La2P7Ru12 [P-6]
functional: r²SCAN
permittivity at 633 nm (ε1): 7.6
permittivity at 633 nm (ε2): 24